Computed values

Rh(211) with adsorbed Al(CH3)Cl2 | rev-vdW-DF2 (remark: this method missed its lab check on binding energies; some starts fell apart, so it may be short-lived) | harmonic ΔG_ads at 200 °C, 10 Pa: -1.43 eV | harmonic ΔG_ads at 300 °C, 10 Pa: -1.15 eV | harmonic ΔG_ads at 400 °C, 10 Pa: -0.88 eV
Ni(111) with adsorbed CH2CHCHO | r2SCAN+rVV10//rev-vdW-DF2 (remark: the same calculation in rev-vdW-DF2 missed its lab check on binding energies) | harmonic ΔG_ads at 200 °C, 10 Pa: -0.86 eV | harmonic ΔG_ads at 300 °C, 10 Pa: -0.58 eV | harmonic ΔG_ads at 400 °C, 10 Pa: -0.30 eV
NO(ads) on the mixed Sc–Si termination of ScSi(010) (unit cell edges c < a < b) | optB88-vdW//rev-vdW-DF2 (remark: the same calculation in rev-vdW-DF2 missed its lab check on binding energies) | harmonic ΔG_ads at 200 °C, 10 Pa: -2.40 eV | harmonic ΔG_ads at 300 °C, 10 Pa: -2.15 eV | harmonic ΔG_ads at 400 °C, 10 Pa: -1.90 eV
CH2CCHCCH/θ-CuAl2(001) (Al-terminated) | rev-vdW-DF2 (remark: this method missed its lab check on binding energies) | harmonic ΔG_ads at 200 °C, 10 Pa: -1.87 eV | harmonic ΔG_ads at 300 °C, 10 Pa: -1.55 eV | harmonic ΔG_ads at 400 °C, 10 Pa: -1.22 eV
cyclo[C(CH3)CH2CH2CH2CH] adsorbed on Si-terminated ZrSi2(021) (axes c < a < b) | optB88-vdW//rev-vdW-DF2 (remark: the same calculation in rev-vdW-DF2 missed its lab check on binding energies) | harmonic ΔG_ads at 200 °C, 10 Pa: 0.30 eV | harmonic ΔG_ads at 300 °C, 10 Pa: 0.59 eV | harmonic ΔG_ads at 400 °C, 10 Pa: 0.86 eV
SiF2I2 adsorbed on Si-terminated Mo3Si(110) | r2SCAN+rVV10//rev-vdW-DF2 (remark: the same calculation in rev-vdW-DF2 missed its lab check on binding energies; some starts fell apart, so it may be short-lived) | harmonic ΔG_ads at 200 °C, 10 Pa: -0.34 eV | harmonic ΔG_ads at 300 °C, 10 Pa: -0.08 eV | harmonic ΔG_ads at 400 °C, 10 Pa: 0.17 eV
SiI2(ads) on Si-terminated TiSi2(111), C54 phase | optB88-vdW//rev-vdW-DF2 (remark: the same calculation in rev-vdW-DF2 missed its lab check on binding energies; some starts fell apart, so it may be short-lived) | harmonic ΔG_ads at 200 °C, 10 Pa: -0.81 eV | harmonic ΔG_ads at 300 °C, 10 Pa: -0.54 eV | harmonic ΔG_ads at 400 °C, 10 Pa: -0.27 eV
SiBr3Cl adsorbed on Mo/Si-terminated tetragonal MoSi2(110) | optB88-vdW//rev-vdW-DF2 (remark: the same calculation in rev-vdW-DF2 missed its lab check on binding energies) | harmonic ΔG_ads at 200 °C, 10 Pa: -1.21 eV | harmonic ΔG_ads at 300 °C, 10 Pa: -0.95 eV | harmonic ΔG_ads at 400 °C, 10 Pa: -0.70 eV
CH4 on β-Mo2N(001) with both Mo and N atoms in the terminating layer | rev-vdW-DF2 (remark: this method missed its lab check on binding energies) | harmonic ΔG_ads at 200 °C, 10 Pa: 0.68 eV | harmonic ΔG_ads at 300 °C, 10 Pa: 0.85 eV | harmonic ΔG_ads at 400 °C, 10 Pa: 1.02 eV
W(110) with adsorbed AlF | optB88-vdW//rev-vdW-DF2 (remark: the same calculation in rev-vdW-DF2 missed its lab check on binding energies) | harmonic ΔG_ads at 200 °C, 10 Pa: -1.42 eV | harmonic ΔG_ads at 300 °C, 10 Pa: -1.19 eV | harmonic ΔG_ads at 400 °C, 10 Pa: -0.97 eV
Mo(110) with adsorbed MoO2I2 | rev-vdW-DF2 (remark: this method missed its lab check on binding energies) | harmonic ΔG_ads at 200 °C, 10 Pa: -4.80 eV | harmonic ΔG_ads at 300 °C, 10 Pa: -4.49 eV | harmonic ΔG_ads at 400 °C, 10 Pa: -4.20 eV
Ru(0001) with adsorbed SiHF3 | rev-vdW-DF2 (remark: this method missed its lab check on binding energies) | harmonic ΔG_ads at 200 °C, 10 Pa: 0.88 eV | harmonic ΔG_ads at 300 °C, 10 Pa: 1.09 eV | harmonic ΔG_ads at 400 °C, 10 Pa: 1.30 eV
Al(CH3)2F on Al/Ir-terminated IrAl(110) | r2SCAN+rVV10//rev-vdW-DF2 (remark: the same calculation in rev-vdW-DF2 missed its lab check on binding energies) | harmonic ΔG_ads at 200 °C, 10 Pa: -0.94 eV | harmonic ΔG_ads at 300 °C, 10 Pa: -0.65 eV | harmonic ΔG_ads at 400 °C, 10 Pa: -0.37 eV
SiCl3CH2CHCH2 on Co/Si-terminated CoSi2(110) | r2SCAN+rVV10//rev-vdW-DF2 (remark: the same calculation in rev-vdW-DF2 missed its lab check on binding energies) | harmonic ΔG_ads at 200 °C, 10 Pa: -0.10 eV | harmonic ΔG_ads at 300 °C, 10 Pa: 0.21 eV | harmonic ΔG_ads at 400 °C, 10 Pa: 0.52 eV
SiCl4 adsorbed on Si-terminated IrSi(011) (axes b < a < c) | r2SCAN+rVV10//rev-vdW-DF2 (remark: the same calculation in rev-vdW-DF2 missed its lab check on binding energies) | harmonic ΔG_ads at 200 °C, 10 Pa: 0.65 eV | harmonic ΔG_ads at 300 °C, 10 Pa: 0.88 eV | harmonic ΔG_ads at 400 °C, 10 Pa: 1.11 eV
cyclo[C(CH2CH3)(SiH3)CHCHCHCH] adsorbed on Si-terminated NiSi2(111) | r2SCAN+rVV10//rev-vdW-DF2 (remark: the same calculation in rev-vdW-DF2 missed its lab check on binding energies) | harmonic ΔG_ads at 200 °C, 10 Pa: 0.46 eV | harmonic ΔG_ads at 300 °C, 10 Pa: 0.75 eV | harmonic ΔG_ads at 400 °C, 10 Pa: 1.05 eV
ring fragment cyclo[CH2CH2CH2CH2CH2] adsorbed on the Al-terminated Al3Ti(110) facet | r2SCAN+rVV10//rev-vdW-DF2 (remark: the same calculation in rev-vdW-DF2 missed its lab check on binding energies) | harmonic ΔG_ads at 200 °C, 10 Pa: 0.77 eV | harmonic ΔG_ads at 300 °C, 10 Pa: 0.99 eV | harmonic ΔG_ads at 400 °C, 10 Pa: 1.21 eV
CO2 on Ni/Si-terminated NiSi(111) | optB88-vdW//rev-vdW-DF2 (remark: the same calculation in rev-vdW-DF2 missed its lab check on binding energies) | harmonic ΔG_ads at 200 °C, 10 Pa: 0.22 eV | harmonic ΔG_ads at 300 °C, 10 Pa: 0.46 eV | harmonic ΔG_ads at 400 °C, 10 Pa: 0.70 eV
C2H6 on Hf/N-terminated HfN(100) | rev-vdW-DF2 (remark: this method missed its lab check on binding energies; the program warned about an electronic state) | harmonic ΔG_ads at 200 °C, 10 Pa: 0.72 eV | harmonic ΔG_ads at 300 °C, 10 Pa: 0.92 eV | harmonic ΔG_ads at 400 °C, 10 Pa: 1.11 eV
Ir(111) with adsorbed (CH3)3CNH2 | r2SCAN+rVV10//rev-vdW-DF2 (remark: the same calculation in rev-vdW-DF2 missed its lab check on binding energies) | harmonic ΔG_ads at 200 °C, 10 Pa: -0.48 eV | harmonic ΔG_ads at 300 °C, 10 Pa: -0.21 eV | harmonic ΔG_ads at 400 °C, 10 Pa: 0.06 eV
H2O adsorbed on (10-11)-oriented ε-TaN terminated by nitrogen atoms | optB88-vdW//rev-vdW-DF2 (remark: the same calculation in rev-vdW-DF2 missed its lab check on binding energies) | harmonic ΔG_ads at 200 °C, 10 Pa: -0.16 eV | harmonic ΔG_ads at 300 °C, 10 Pa: 0.07 eV | harmonic ΔG_ads at 400 °C, 10 Pa: 0.29 eV
MoO2Cl2 on the Si-terminated (110) surface of Mo5Si3 | rev-vdW-DF2 (remark: this method missed its lab check on binding energies) | harmonic ΔG_ads at 200 °C, 10 Pa: -1.15 eV | harmonic ΔG_ads at 300 °C, 10 Pa: -0.84 eV | harmonic ΔG_ads at 400 °C, 10 Pa: -0.54 eV
AlH3 on the Al-terminated (100) surface of RuAl | optB88-vdW//rev-vdW-DF2 (remark: the same calculation in rev-vdW-DF2 missed its lab check on binding energies) | harmonic ΔG_ads at 200 °C, 10 Pa: -1.09 eV | harmonic ΔG_ads at 300 °C, 10 Pa: -0.84 eV | harmonic ΔG_ads at 400 °C, 10 Pa: -0.58 eV
CH3NCCH2/RuSi(110) (CsCl-type, Ru/Si-terminated) | r2SCAN+rVV10//rev-vdW-DF2 (remark: the same calculation in rev-vdW-DF2 missed its lab check on binding energies) | harmonic ΔG_ads at 200 °C, 10 Pa: -0.57 eV | harmonic ΔG_ads at 300 °C, 10 Pa: -0.27 eV | harmonic ΔG_ads at 400 °C, 10 Pa: 0.03 eV
Al(CH3CH(CH2)CH3)2(CH3) adsorbed on Al-terminated Al3Ta(110) | rev-vdW-DF2 (remark: this method missed its lab check on binding energies; a bond is so stretched that an adsorbate may be little more than its pieces) | harmonic ΔG_ads at 200 °C, 10 Pa: 0.04 eV | harmonic ΔG_ads at 300 °C, 10 Pa: 0.36 eV | harmonic ΔG_ads at 400 °C, 10 Pa: 0.67 eV
AlH(CH3)F adsorbed on Al-terminated γ-TiAl(110) | r2SCAN+rVV10//rev-vdW-DF2 (remark: the same calculation in rev-vdW-DF2 missed its lab check on binding energies; the slab's lower magnetic state isn't used) | harmonic ΔG_ads at 200 °C, 10 Pa: -0.81 eV | harmonic ΔG_ads at 300 °C, 10 Pa: -0.55 eV | harmonic ΔG_ads at 400 °C, 10 Pa: -0.28 eV
AlH2Cl on Al/Sc-terminated Al3Sc(111) | r2SCAN+rVV10//rev-vdW-DF2 (remark: the same calculation in rev-vdW-DF2 missed its lab check on binding energies; some starts fell apart, so it may be short-lived) | harmonic ΔG_ads at 200 °C, 10 Pa: -0.63 eV | harmonic ΔG_ads at 300 °C, 10 Pa: -0.38 eV | harmonic ΔG_ads at 400 °C, 10 Pa: -0.13 eV
HI adsorbed at the Si-terminated (011) face of MnP-structured RhSi, with axes b < a < c | r2SCAN+rVV10//rev-vdW-DF2 (remark: the same calculation in rev-vdW-DF2 missed its lab check on binding energies; some starts fell apart, so it may be short-lived) | harmonic ΔG_ads at 200 °C, 10 Pa: 0.55 eV | harmonic ΔG_ads at 300 °C, 10 Pa: 0.77 eV | harmonic ΔG_ads at 400 °C, 10 Pa: 0.98 eV
HCHO on Al/Co-terminated CoAl(110) | RPBE//rev-vdW-DF2 (remark: the same calculation in rev-vdW-DF2 missed its lab check on binding energies) | harmonic ΔG_ads at 200 °C, 10 Pa: 0.40 eV | harmonic ΔG_ads at 300 °C, 10 Pa: 0.67 eV | harmonic ΔG_ads at 400 °C, 10 Pa: 0.93 eV